formula; space group; case; theory; result
Ca3 Na1 Sb1 Sn1; Pmn2₁; -; r2SCAN; magnetization M 0.00 μ_B/atom
F6 Pb2 Ra1; P3̄m1; -; r²SCAN, harmonic; "lowest Γ-point optical phonon frequency (r2SCAN, negative if imaginary) 30 cm^-1; r2SCAN wavenumber of the highest optical mode at Γ excluding the non-analytical term 315 cm^-1; DFT (r2SCAN) frequency of the lowest-lying period-doubling lattice mode (imaginary taken as negative) 24 cm^-1; frequency of the most unstable phonon mode from r2SCAN (negative, or 0 if all modes are stable) 0 cm^-1; max. phonon freq. (r2SCAN) 334 cm^-1; mode-averaged phonon frequency ω_avg from the r2SCAN meta-GGA 153 cm^-1"
Ca5As6P2; C2/m; -; r2SCAN; calculated band-gap energy 1.24 eV
Ca1 Cd1 Mn1 P2; P3m1; -; r2SCAN; "largest atomic magnetic moment 4.10 μ_B; Js 0.00 T; energy gain of the FM state over the most stable alternative spin configuration -126 meV per magnetic atom"
Cs1 Pb1 Sc1; P4/nmm; temperature: 300, carriers: electrons, doping: 19; derived from HSE06 and from r²SCAN's bands with HSE06's correction to the gap (with spin-orbit coupling); bandgap calculated with spin–orbit coupling (SOC) 1.01 eV
As1 S1 Y2; R3̄m; -; phonons alone in PBEsol, at 300 K; electron mean free path at 300 K 9.7 nm
Ca2 Cd3 Mg1; P6₃/mmc; -; r2SCAN; room-temperature resistivity 17.3 μΩ-cm
Nb1 S4 Ta1; P3̄m1; -; r²SCAN+rVV10, for the best-conducting or the mean polarisation; energy of the lowest-lying plasmon mode for the most conducting or the mean polarization 21.60 eV